First-principles data

We ran r²SCAN+rVV10 on amorphous Al$_{0.93}$Si$_{0.07}$O$_x$N$_y$ (N/(N+O) = 0.28) (remark: a learned potential made the glass) and found that its density is 3.078 g/cm³, its Young's modulus is 176 GPa, its mean coordination of the cations is 4.32, its mean bond length is 1.823 Å and its formation energy is -2.63 eV/atom.

When amorphous Zr$_{0.64}$Hf$_{0.16}$Al$_{0.12}$Si$_{0.08}$O$_x$N$_y$ (N/(N+O) = 0.45) is calculated with r²SCAN+rVV10 (remark: a learned potential made the glass), the density is 5.923 g/cm³, the Young's modulus is 153 GPa, the mean coordination of the cations is 5.71, the mean bond length is 2.108 Å and the formation energy is -2.63 eV/atom.

We ran r²SCAN on amorphous La$_{0.6}$Hf$_{0.23}$Sc$_{0.17}$O$_x$N$_y$ (N/(N+O) = 0.34) (remark: a learned potential made the glass) and found that its static dielectric constant is 26.3.

We ran r²SCAN on amorphous B$_{0.7}$Al$_{0.3}$O$_x$N$_y$ (N/(N+O) = 0.32) (remark: a learned potential made the glass) and found that its static dielectric constant is 5.46.

We ran r²SCAN on amorphous Ti$_{0.29}$Y$_{0.29}$Zr$_{0.25}$Si$_{0.17}$O$_{1.855}$ (remark: a learned potential made the glass) and found that its static dielectric constant is 19.3.

We ran r²SCAN+rVV10 on amorphous Al$_{0.75}$Sc$_{0.25}$O$_{1.5}$ (remark: a learned potential made the glass) and found that its density is 3.349 g/cm³, its Young's modulus is 149 GPa, its mean coordination of the cations is 4.93, its mean bond length is 1.903 Å and its formation energy is -3.37 eV/atom.

When amorphous Al$_{0.5}$Si$_{0.5}$O$_x$N$_y$ (N/(N+O) = 0.3) is calculated with r²SCAN (remark: a learned potential made the glass), the static dielectric constant is 7.47.

We ran r²SCAN+rVV10 on amorphous Hf$_{0.5}$Ti$_{0.25}$Te$_{0.25}$O$_2$ (remark: a learned potential made the glass) and found that its density is 7.001 g/cm³, its Young's modulus is 108 GPa, its mean coordination of the cations is 5.53, its mean bond length is 2.036 Å and its formation energy is -2.96 eV/atom.

When amorphous Ge$_{13}$Sb$_{32}$Te$_{55}$ is calculated with r²SCAN+rVV10 (remark: a learned potential made the glass), the density is 5.771 g/cm³, the Young's modulus is 21.7 GPa, the mean coordination is 2.68, the mean bond length is 2.836 Å and the formation energy is 0.0224 eV/atom.

When amorphous Ti$_{0.69}$Hf$_{0.23}$Zr$_{0.08}$O$_2$ is calculated with r²SCAN (remark: a learned potential made the glass), the static dielectric constant is 30.4.

When amorphous Ge$_{22}$Se$_{39}$Te$_{39}$ is calculated with r²SCAN (remark: a learned potential made the glass), the static dielectric constant is 14.6.

We ran r²SCAN on amorphous B$_{18}$Fe$_{62}$P$_{20}$ (remark: a learned potential made the glass) and found that its density is 6.585 g/cm³, its mean coordination is 11.0, its mean bond length is 2.429 Å and its formation energy is -0.0882 eV/atom.

When amorphous Si$_{0.72}$Al$_{0.28}$O$_x$N$_y$ (N/(N+O) = 0.23) is calculated with r²SCAN (remark: a learned potential made the glass), the static dielectric constant is 6.00.

We ran r²SCAN on amorphous Si60Al24Ti10La6 oxide (remark: a learned potential made the glass) and found that its formation energy is -3.025 eV/atom.

When amorphous Hf$_{0.55}$Ti$_{0.2}$Si$_{0.17}$Zr$_{0.08}$O$_2$ is calculated with r²SCAN with HSE06's shift (remark: a learned potential made the glass), the calculated Tauc gap is 4.31 eV and the refractive index at 633 nm is 2.068.

When amorphous Zr$_{0.73}$Y$_{0.27}$O$_{1.865}$ is calculated with r²SCAN (remark: a learned potential made the glass), the static dielectric constant is 22.5.

When amorphous S$_{42}$Se$_{46}$Si$_{12}$ is calculated with r²SCAN+rVV10 (remark: a learned potential made the glass), the density is 3.007 g/cm³, the Young's modulus is 10.1 GPa, the mean coordination is 2.24, the mean bond length is 2.218 Å and the formation energy is -0.130 eV/atom.

We ran r²SCAN with HSE06's shift on amorphous Al$_{0.44}$B$_{0.25}$Li$_{0.24}$Si$_{0.07}$O$_{1.295}$ (remark: a learned potential made the glass) and found that its calculated Tauc gap is 6.37 eV and its refractive index at 633 nm is 1.580.

When amorphous Hf$_{0.68}$Zr$_{0.17}$Al$_{0.1}$Si$_{0.05}$O$_x$N$_y$ (N/(N+O) = 0.5) is calculated with r²SCAN with HSE06's shift (remark: a learned potential made the glass), the calculated Tauc gap is 3.23 eV and the refractive index at 633 nm is 2.436.

When amorphous Zn77Hf23 oxide is calculated with r²SCAN with HSE06's shift (remark: a learned potential made the glass), the refractive index at 633 nm is 2.012.

When amorphous Sn$_{0.52}$In$_{0.37}$Zn$_{0.11}$O$_{1.705}$ is calculated with r²SCAN+rVV10 (remark: a learned potential made the glass), the density is 6.591 g/cm³, the Young's modulus is 116 GPa, the mean coordination of the cations is 5.63, the mean bond length is 2.097 Å and the formation energy is -1.75 eV/atom.

When amorphous Si$_{0.71}$P$_{0.15}$Zr$_{0.14}$O$_{2.075}$ is calculated with r²SCAN (remark: a learned potential made the glass), the static dielectric constant is 5.19.

When amorphous Ge$_{22}$Se$_{16}$Te$_{62}$ is calculated with r²SCAN with HSE06's shift (remark: a learned potential made the glass), the refractive index at 1550 nm is 4.137.

We ran r²SCAN on amorphous B$_{18}$Co$_{60}$Fe$_{22}$ (remark: a learned potential made the glass) and found that its density is 8.121 g/cm³, its mean coordination is 12.3, its mean bond length is 2.440 Å and its formation energy is 0.0210 eV/atom.

When amorphous As$_{18}$Ge$_{17}$Se$_{65}$ is calculated with HSE (remark: a learned potential made the glass), the calculated gap without tail states is 2.31 eV.

We ran r²SCAN+rVV10 on amorphous Hf$_{0.61}$La$_{0.39}$O$_{1.805}$ (remark: a learned potential made the glass) and found that its density is 8.050 g/cm³, its Young's modulus is 108 GPa, its mean coordination of the cations is 6.48, its mean bond length is 2.264 Å and its formation energy is -3.75 eV/atom.

We ran r²SCAN+rVV10 on amorphous Si$_{0.47}$H$_{0.35}$N$_{0.18}$ (mass density 2.247 g cm⁻³) (remark: a learned potential made the glass) and found that its Young's modulus is 96.5 GPa, its mean coordination is 3.74, its mean bond length is 2.027 Å, its formation energy is -0.207 eV/atom and its pressure is 4.7 GPa.

When amorphous Si$_{0.65}$H$_{0.35}$ (mass density 2.146 g cm⁻³) is calculated with r²SCAN+rVV10 (remark: a learned potential made the glass), the Young's modulus is 81.2 GPa, the mean coordination is 4.01, the mean bond length is 2.323 Å, the formation energy is 0.219 eV/atom and the pressure is 4.7 GPa.

When amorphous Al$_{0.64}$Nb$_{0.19}$Ti$_{0.17}$O$_{1.775}$ is calculated with r²SCAN with HSE06's shift (remark: a learned potential made the glass), the calculated Tauc gap is 4.23 eV and the refractive index at 633 nm is 1.974.

When amorphous As35Ge17Se48 is calculated with r²SCAN with HSE06's shift (remark: a learned potential made the glass), the refractive index at 1550 nm is 2.905.

When amorphous Hf$_{0.57}$La$_{0.32}$Si$_{0.11}$O$_{1.84}$ is calculated with r²SCAN with HSE06's shift (remark: a learned potential made the glass), the calculated Tauc gap is 5.65 eV and the refractive index at 633 nm is 1.987.

We ran a learned potential on amorphous Si$_{0.9}$Sr$_{0.1}$O$_x$N$_y$ (N/(N+O) = 0.27) and found that its density is 2.727 g/cm³, its number density is 73.30 atoms/nm³ and its mean coordination of the cations is 4.292.